DFT results

DFT (PBE) gives Ti2SnPb3O9 (space group P-3m1) a harmonic average of the effective mass of holes over crystal directions of 0.570 m_0.

DFT (PBEsol) predicts that Zr2PbBaO6 (space group Pmm2) (remark: doubtful) has a harmonic average of the effective mass of holes over crystal directions of 1.698 m_0.

DFT (PBE) predicts that ordered K0.5Li0.5TaO3 (space group R3) (+2.4% (0001) biaxial strain, out-of-plane dimension fixed) has a harmonic average of the effective mass of holes over crystal directions of 1.673 m_0, an E_strain of 15.55 meV atom⁻¹ and a direction-averaged in-plane stress σip (positive for tension) of 7.828 GPa.

DFT (PBEsol) predicts that CdZnTe2 (space group P3m1) (at 6 GPa) has a harmonic average of the effective mass of holes over crystal directions of 0.226 m_0.

DFT (r2SCAN) predicts that HfCa4N4 (space group P-1) (+1% (100) biaxial strain) has a harmonic average of the effective mass of holes over crystal directions of 2.175 m_0, an E_strain of 1.626 meV atom⁻¹ and a direction-averaged in-plane stress σip (positive for tension) of 1.679 GPa.

DFT (r2SCAN) predicts that PbSnSi2O8 (space group Imm2) has a harmonic average of the effective mass of holes over crystal directions of 1.530 m_0.

DFT (PBEsol) predicts that Al4As3Sb (space group R3m) has a harmonic average of the effective mass of holes over crystal directions of 0.233 m_0.

DFT (PBEsol) predicts that BiTl3SbCl9 (space group P3m1) has a harmonic average of the effective mass of holes over crystal directions of 0.858 m_0.